compound  theory  remark  thermochemical threshold Eth(0 K) [eV]
the gas-phase dissociative ionization e⁻ + RuF2(NH2) → RuF2⁺ + NH2 + 2 e⁻  ωB97M-V//ωB97X-D3(BJ)  not checked against measurements; a ground state's spin is unsure  12.43
gas-phase electron-impact dissociative ionization OsH₄ + e⁻ → H⁺ + OsH₃ + 2e⁻  ωB97M-V//ωB97X-D3(BJ)  not checked against measurements  16.38
dissociation of an isolated InCl₂Br molecule into InCl₂ and Br⁻ upon capture of a free electron  B2GP-PLYP-D3(BJ)//ωB97X-D3(BJ)  not checked against measurements  -0.08
the gas-phase dissociative ionization e⁻ + SnCl4(PMe3) → SnCl3(PMe3) + Cl⁺ + 2 e⁻  PBE0-D3(BJ)//ωB97X-D3(BJ)  not checked against measurements  16.27
AsClBr⁻ + Cl dissociation channel of electron attachment to an isolated AsCl₂Br molecule  r2SCAN-D4//ωB97X-D3(BJ)  not checked against measurements; a ground state's spin is unsure  1.46
gas-phase electron-impact dissociative ionization MoO + e⁻ → Mo⁺ + O + 2e⁻  r2SCAN-D4//ωB97X-D3(BJ)  not checked against measurements  12.81
gas-phase dissociative ionization e⁻ + Te(OMe) → Te + OCH3⁺ (rearranged) + 2 e⁻  r2SCAN-D4//ωB97X-D3(BJ)  not checked against measurements  9.46
the gas-phase ion-pair formation e⁻ + AlH3(SMe2) → AlH3⁻ + Me2S⁺ + e⁻  ωB97M-V//ωB97X-D3(BJ)  not checked against measurements  9.18